First-principles data

CrNi₃ (space group No. 194), neutral Ni monovacancy, Ni-rich environment, 24 atoms per supercell by GGA-PBEsol => E_form 1.92 eV
SSnTe (space group No. 109), neutral Te on the Sn site, 24-atom supercell, referenced to the pure elements by AM05 (remark: doubtful: it includes the strain energy of another functional's geometry) => E_form 0.60 eV
CaIn₉Sc₂ (space group No. 123), neutral Ca on the Sc site, 24-atom supercell, referenced to the pure elements by GGA-PBEsol => E_form 0.07 eV
Cr₅V (space group No. 65), neutral Cr monovacancy (next to 4 Cr and 4 V), V-rich environment, 24 atoms per supercell by r2SCAN meta-GGA => E_form 3.18 eV
Nb₅Pd₂ (space group No. 139), neutral Pd on the Nb site (next to 9 Nb and 5 Pd), Nb-rich environment, 35 atoms per supercell by GGA-PBEsol => E_form 0.94 eV
Li2MgI4 (space group Cmmm), neutral I-on-Mg antisite, 42-atom cell, from the pure elements by GGA-PBEsol => E_form 4.88 eV
Mn₂VZn (space group No. 123), neutral Zn on the vanadium site, 32-atom supercell, referenced to the pure elements by r2SCAN meta-GGA (remark: doubtful) => E_form 0.40 eV
Y3IrAl3SnGe (space group P3), neutral Ir-on-Al antisite, 27-atom cell, from the pure elements by BEEF-vdW (remark: doubtful: it includes the strain energy of another functional's geometry) => E_form 0.23 eV
AgLa₂Si (space group No. 11), neutral La on the Ag site, 32-atom supercell, referenced to the pure elements by r2SCAN+SOC (remark: doubtful: it includes the strain energy of another functional's geometry) => E_form 0.66 eV
CaRh4P3 (space group P4/mmm), neutral P vacancy (8-fold site), 32-atom cell, from the pure elements by HSE06 hybrid DFT (remark: doubtful: it includes the strain energy of another functional's geometry) => E_form 3.48 eV
Zn2Si3O8 (space group C2/m), neutral Si interstitial, 26-atom cell, from the pure elements by HSE06 hybrid DFT (remark: doubtful: it includes the strain energy of another functional's geometry) => E_form 3.94 eV
Hf₂Se₁₀TiZr₂ (space group No. 156), neutral Zr on the Hf site (site 1 of 2), 45-atom supercell, referenced to the pure elements by SevenNet-0+D3(BJ) (machine-learned potential) => E_form 0.11 eV